Calculated properties

Task: estimate the rev-vdW-DF2 result for the reaction Rh(Me-amd)(CO)2* → Rh(CO)2* + Me-amd* on Rh(111) precovered with 11.4 Al per nm² (1.57 nm² cell, Me-amd: N,N'-dimethylacetamidinate) (remark: this method missed its lab check on clean surfaces' barriers; the layer has a lower arrangement that the search missed; the surface itself rearranges; the search may have missed a lower arrangement of the layer; no saddle, as the path falls straight to the products; the top lies below the separated reactants or products).
Answer: E_max of the proposed path vs. gas-phase reactant -3.75 eV

Task: estimate the optB88-vdW//rev-vdW-DF2 result for decomposition of adsorbed Al(CH3)3 to adsorbed Al(CH3)2 and adsorbed CH3 on Ru(10-15) with 5.9 preadsorbed Al atoms per nm² (periodic surface cell of 1.35 square nanometres) (remark: the same calculation in rev-vdW-DF2 missed its lab check on clean surfaces' barriers; no saddle, as the path falls straight to the products; further bonds break past the saddle).
Answer: E_max of the proposed path vs. gas-phase reactant -1.69 eV